Computed values

gas-phase reaction Zn(dmp)2 → Zn(dmp) + dmp, dmp: 3-dimethylaminopropyl
functional: a collision-limit estimate on ωB97M-V//PBE0-D3(BJ)
remark: not checked against measurements
log10 of an upper bound on the high-pressure rate constant in s⁻¹ (200 °C): -14.3
log10 of an upper bound on the high-pressure rate constant in s⁻¹ (300 °C): -7.9
log10 of an upper bound on the high-pressure rate constant in s⁻¹ (400 °C): -3.5

the gas-phase reaction SnH2Me2 → SnHMe2 + H
functional: a collision-limit estimate on r²SCAN-D4//PBE0-D3(BJ)
remark: not checked against measurements
log10 of an upper bound on the high-pressure rate constant in s⁻¹ (200 °C): -16.9
log10 of an upper bound on the high-pressure rate constant in s⁻¹ (300 °C): -11.0
log10 of an upper bound on the high-pressure rate constant in s⁻¹ (400 °C): -6.9

the gas-phase reaction Ni(CO)3(N2) → Ni(CO)2(N2) + CO
functional: a collision-limit estimate on PBE0-D3(BJ)
remark: not checked against measurements
log10 of an upper bound on the high-pressure rate constant in s⁻¹ (200 °C): 6.3
log10 of an upper bound on the high-pressure rate constant in s⁻¹ (300 °C): 8.3
log10 of an upper bound on the high-pressure rate constant in s⁻¹ (400 °C): 9.7

gas-phase reaction GaCl(OH)2 → Ga(OH)2 + Cl
functional: a collision-limit estimate on ωB97M(2)//PBE0-D3(BJ)
remark: not checked against measurements
log10 of an upper bound on the high-pressure rate constant in s⁻¹ (200 °C): -29.1
log10 of an upper bound on the high-pressure rate constant in s⁻¹ (300 °C): -21.1
log10 of an upper bound on the high-pressure rate constant in s⁻¹ (400 °C): -15.5

gas-phase reaction AlMe2(SiMe3) → AlMe2 + SiMe3
functional: a collision-limit estimate on CCSD(T)//PBE0-D3(BJ)
remark: not checked against measurements
log10 of an upper bound on the high-pressure rate constant in s⁻¹ (200 °C): -14.1
log10 of an upper bound on the high-pressure rate constant in s⁻¹ (300 °C): -8.5
log10 of an upper bound on the high-pressure rate constant in s⁻¹ (400 °C): -4.6

gas-phase reaction TiI(OMe)3 → TiI(OMe)2 + OMe
functional: a collision-limit estimate on PBE0-D3(BJ)
remark: not checked against measurements
log10 of an upper bound on the high-pressure rate constant in s⁻¹ (200 °C): -21.7
log10 of an upper bound on the high-pressure rate constant in s⁻¹ (300 °C): -14.5
log10 of an upper bound on the high-pressure rate constant in s⁻¹ (400 °C): -9.4

the gas-phase reaction InMe2(CH2Ph) → InMe2 + CH2Ph
functional: a collision-limit estimate on r²SCAN-D4//PBE0-D3(BJ)
remark: not checked against measurements
log10 of an upper bound on the high-pressure rate constant in s⁻¹ (200 °C): -1.7
log10 of an upper bound on the high-pressure rate constant in s⁻¹ (300 °C): 2.0
log10 of an upper bound on the high-pressure rate constant in s⁻¹ (400 °C): 4.7

gas-phase reaction AlCl2(OtBu) → AlCl(OtBu) + Cl
functional: a collision-limit estimate on ωB97M-V//PBE0-D3(BJ)
remark: not checked against measurements
log10 of an upper bound on the high-pressure rate constant in s⁻¹ (200 °C): -37.9
log10 of an upper bound on the high-pressure rate constant in s⁻¹ (300 °C): -28.3
log10 of an upper bound on the high-pressure rate constant in s⁻¹ (400 °C): -21.6